[GGA-PBEsol] hafnium trisulphide, As incorporated on the S sublattice (4-fold site) in a sheet, 16.7% As-doped (remark: doubtful): vacuum work function = 5.5 eV
[DFT-LDA] L11 PtPd (space group R-3m), (11-20) surface, 9.8 Å film: vacuum work function = 5.3 eV
[r²SCAN] copper(111) surface (space group Fm-3m), 10.3 Å thick film: vacuum work function = 4.9 eV [experiment: work function = 4.9 eV (single crystal, (111) face, photoemission)]
[MS2] AgAl(11-20) surface (space group P-6m2), 10.2 Å thick film: vacuum work function = 4.1 eV
[DFT-LDA] 3R-calcium disilicide(10-11) surface, 9.7 Å thick film: vacuum work function = 4.1 eV
[revPBE] AuAg(010) surface (space group Pmmn), 8.1 Å thick film: vacuum work function = 4.4 eV
[GGA-PBE] C54 titanium disilicide(100) surface, 4.8 Å thick film: vacuum work function = 3.9 eV [experiment: TiSi2 (Fddd): work function = 3.95 eV]
[DFT-LDA] PdNiB(100) surface (space group Pmn2_1), 4.6 Å thick film: vacuum work function = 5.1 eV